First-principles data

PBE0-D3(BJ)//ωB97X-D3(BJ) predicts that the gas-phase dissociative ionization e⁻ + SbCl2(SMe) → SbCl(SMe)⁺ + Cl + 2 e⁻ (remark: not checked against measurements) has a thermodynamic energy threshold E_thr at 0 K of 10.84 eV.
CCSD(T)//ωB97X-D3(BJ) gives the gas-phase dissociative ionization e⁻ + PO(OMe)2 → PO(OMe)⁺ + OCH3 + 2 e⁻ (remark: not checked against measurements) a thermodynamic energy threshold E_thr at 0 K of 12.37 eV.